Calculated properties

compound & space group & theory & atomic volume [Å³ per atom] \\
\hline
YLuTi$_{2}$O$_{7}$ & C2, #5 & MACE-MPA-0 (machine-learned potential) & 15 \\
La$_{2}$Pd$_{2}$Cd & P4/mbm, #127 & DFT (PBEsol) & 24 \\